When lithium hexafluorohafnate (P-31m) is calculated with HSE06, on the structure from r²SCAN, of the electrons alone, at long wavelengths, the refractive index from the HSE06 hybrid functional is 1.471 and the HSE06 birefringence is 0.006.
We ran HSE06, on the structure from r²SCAN, of the electrons alone, at long wavelengths on SrZrN2 (R-3m) and found that its refractive index from the HSE06 hybrid functional is 2.792 and its HSE06 birefringence is 0.201.
We ran HSE06, on the structure from r²SCAN+rVV10, of the electrons alone, at long wavelengths on CuKSe (P63/mmc) and found that its refractive index from the HSE06 hybrid functional is 2.291 and its HSE06 birefringence is 0.559.
We ran HSE06, on the structure from r²SCAN, of the electrons alone, at long wavelengths on LuBeF5 (P4/n) and found that its refractive index from the HSE06 hybrid functional is 1.405 and its HSE06 birefringence is 0.005.
We ran HSE06, on the structure from r²SCAN+rVV10, of the electrons alone, at long wavelengths on MoO3·H2O (Cmc21) and found that its refractive index from the HSE06 hybrid functional is 1.935 and its HSE06 birefringence is 0.451.
We ran HSE06, on the structure from r²SCAN, of the electrons alone, at long wavelengths on lithium carbodiimide (I4/mmm) and found that its refractive index from the HSE06 hybrid functional is 1.616 and its HSE06 birefringence is 0.424.
When Na2LiSbSe3 (P213) is calculated with HSE06, on the structure from r²SCAN+rVV10, of the electrons alone, at long wavelengths, the refractive index from the HSE06 hybrid functional is 2.407 and the HSE06 birefringence is 0.000.
When cubic AlF6K2Li is calculated with HSE06, on the structure from r²SCAN+rVV10, of the electrons alone, at long wavelengths, the refractive index from the HSE06 hybrid functional is 1.417 and the HSE06 birefringence is 0.000. Measurements on AlF6K2Li (phase not stated) find a refractive index of 1.39 (at 589 nm, least principal value).
When rubidium tribromide (R-3m) is calculated with HSE06, on the structure from r²SCAN+rVV10, of the electrons alone, at long wavelengths, the refractive index from the HSE06 hybrid functional is 1.929 and the HSE06 birefringence is 0.788.
When LiScTe2 (P-3m1) is calculated with HSE06, on the structure from r²SCAN+rVV10, of the electrons alone, at long wavelengths, the refractive index from the HSE06 hybrid functional is 2.964 and the HSE06 birefringence is 0.338.
When Hf2S6Zr (P-31m) is calculated with HSE06, on the structure from r²SCAN, of the electrons alone, at long wavelengths, the refractive index from the HSE06 hybrid functional is 2.565 and the HSE06 birefringence is 0.791.
When ordered Na1.5Li0.5BeF4 (C2/c) is calculated with HSE06, on the structure from r²SCAN, of the electrons alone, at long wavelengths, the refractive index from the HSE06 hybrid functional is 1.348 and the HSE06 birefringence is 0.001.
When RbB2F7 (C2) is calculated with HSE06, on the structure from r²SCAN+rVV10, of the electrons alone, at long wavelengths, the refractive index from the HSE06 hybrid functional is 1.306 and the HSE06 birefringence is 0.014.
When B2CsO6Ta (Pmn21) is calculated with HSE06, on the structure from r²SCAN, of the electrons alone, at long wavelengths, the refractive index from the HSE06 hybrid functional is 1.752 and the HSE06 birefringence is 0.017.
We ran HSE06, on the structure from r²SCAN, of the electrons alone, at long wavelengths on CsLaO8Se2 (P21/c) and found that its refractive index from the HSE06 hybrid functional is 1.654 and its HSE06 birefringence is 0.111.
We ran HSE06, on the structure from r²SCAN+rVV10, of the electrons alone, at long wavelengths on lithium trifluoroberyllate (P-421c) and found that its refractive index from the HSE06 hybrid functional is 1.257 and its HSE06 birefringence is 0.015. As measured, LiBeF3 (phase not stated) has a refractive index of 1.35.
When BiC2NaO6 (R-3) is calculated with HSE06, on the structure from r²SCAN, of the electrons alone, at long wavelengths, the refractive index from the HSE06 hybrid functional is 1.788 and the HSE06 birefringence is 0.332.
When MgHfF6 (R-3) is calculated with HSE06, on the structure from r²SCAN, of the electrons alone, at long wavelengths, the refractive index from the HSE06 hybrid functional is 1.386 and the HSE06 birefringence is 0.001.
We ran HSE06, on the structure from r²SCAN+rVV10, of the electrons alone, at long wavelengths on BeP2O6 (C2221) and found that its refractive index from the HSE06 hybrid functional is 1.472 and its HSE06 birefringence is 0.016.
When α-calcium pentafluoroaluminate is calculated with HSE06, on the structure from r²SCAN, of the electrons alone, at long wavelengths, the refractive index from the HSE06 hybrid functional is 1.383 and the HSE06 birefringence is 0.005.
When InLiNbRh (F-43m) is calculated with HSE06, on the structure from r²SCAN, of the electrons alone, at long wavelengths, the refractive index from the HSE06 hybrid functional is 4.760 and the HSE06 birefringence is 0.000.
When LiBe2(BO3)F2 (R32) is calculated with HSE06, on the structure from r²SCAN+rVV10, of the electrons alone, at long wavelengths, the refractive index from the HSE06 hybrid functional is 1.328 and the HSE06 birefringence is 0.091.
When Na5O12P3Si (R32) is calculated with HSE06, on the structure from r²SCAN, of the electrons alone, at long wavelengths, the refractive index from the HSE06 hybrid functional is 1.548 and the HSE06 birefringence is 0.006.
We ran HSE06, on the structure from r²SCAN, of the electrons alone on InO2Rb (R-3m) and found that its refractive index from the HSE06 hybrid functional is 1.898 and its HSE06 birefringence is 0.123.
When dipotassium sodium hexafluoroaluminate (Fm-3m) is calculated with HSE06, on the structure from r²SCAN, of the electrons alone, at long wavelengths, the refractive index from the HSE06 hybrid functional is 1.383 and the HSE06 birefringence is 0.000. In the lab, K2NaAlF6 (Fm-3m) shows a refractive index of 1.376 (elpasolite, at 589 nm).
When caesium lithium tungstate (I-4) is calculated with HSE06, on the structure from r²SCAN, of the electrons alone, at long wavelengths, the refractive index from the HSE06 hybrid functional is 1.553 and the HSE06 birefringence is 0.001.
When KScTe2 (R-3m) is calculated with HSE06, on the structure from r²SCAN, of the electrons alone, at long wavelengths, the refractive index from the HSE06 hybrid functional is 2.541 and the HSE06 birefringence is 0.491.
We ran HSE06, on the structure from r²SCAN+rVV10, of the electrons alone, at long wavelengths on Na4Si3B3O12Cl (P-43n) and found that its refractive index from the HSE06 hybrid functional is 1.519 and its HSE06 birefringence is 0.000.
We ran HSE06, on the structure from r²SCAN+rVV10, of the electrons alone, at long wavelengths on TlLu(SO4)2 (R-3) and found that its refractive index from the HSE06 hybrid functional is 1.677 and its HSE06 birefringence is 0.022.
We ran HSE06, on the structure from r²SCAN+rVV10, of the electrons alone, at long wavelengths on S2TeTl6 (P31m) and found that its refractive index from the HSE06 hybrid functional is 3.544 and its HSE06 birefringence is 0.086.
We ran HSE06, on the structure from r²SCAN+rVV10, of the electrons alone, at long wavelengths on sodium sulphate (P-3m1) and found that its refractive index from the HSE06 hybrid functional is 1.491 and its HSE06 birefringence is 0.008. Experiment gives Na2SO4 (orthorhombic, Fddd) a refractive index of 1.484. Experiment gives Na2SO4 (thenardite, Fddd) a size of the birefringence of 0.015 (single crystal, at 589 nm).
When calcium fluorosilicate (R-3) is calculated with HSE06, on the structure from r²SCAN, of the electrons alone, the refractive index from the HSE06 hybrid functional is 1.359 and the HSE06 birefringence is 0.004.